loss of one H atom from adsorbed HCO to the Al/Ru-terminated RuAl(110) surface, leaving CO* and H* | harmonic transition-state theory on optB88-vdW//rev-vdW-DF2 (remark: the same calculation in rev-vdW-DF2 missed its lab check on barriers) | log10(kf/s⁻¹) at 200 °C 8.3 | log10(kf/s⁻¹) at 300 °C 9.2 | log10(kf/s⁻¹) at 400 °C 9.8 | common logarithm of the rate constant of the back reaction in s⁻¹ per site, at 300 °C and unit coverages -0.4
elementary step H2O2* → OOH* + H* on O-covered Mo(110) with 10.7 preadsorbed O atoms per nm², 1.12 nm² surface supercell | harmonic transition-state theory on RPBE//rev-vdW-DF2 (remark: an adsorbed state may be short-lived; the layer has a lower arrangement that the search missed; only an estimate, as no saddle converged) | log10(kf/s⁻¹) at 200 °C 3.0 | log10(kf/s⁻¹) at 300 °C 4.6 | log10(kf/s⁻¹) at 400 °C 5.8